* Ce1 O3 Sr1 in P3m1, trigonal, +2.4% biaxial strain in the (0001) plane: PBE calculated min. direct gap 1.786 eV
* Na2 O1 Se1 in P6̄m2, hexagonal: GW (G0W0 from PBE) calculated min. direct gap 1.457 eV
* Ge1 I6 Zn1, free-standing 2D crystal: PBEsol calculated min. direct gap 0.300 eV
* Ga5 In1 N6 in R3, rhombohedral: PBEsol+D3 calculated min. direct gap 1.435 eV